DFT results

r2SCAN run on ordered Hf0.25Zr0.75P [P-3m1, #164], P-3m1 order with 20% unlike pairs finished: volume = 18 Å³ per atom
r2SCAN run on Cl2HgPb2S2 [C2/m, #12], +1% biaxial strain in the (001) plane finished: calculated smallest direct gap = 2.656 eV
r2SCAN+rVV10 run on MoSnTe4 [Cmc21], on the lattice of ZrSnTe4 finished: mean distance to the nearest neighbour = 2.878 Å, mean distance from the Mo site to its 8 nearest neighbours = 2.905 Å
PET-OMat-S (machine-learned potential) run on LaCuAl4Ge2 [R-3m] finished: volume = 20 Å³ per atom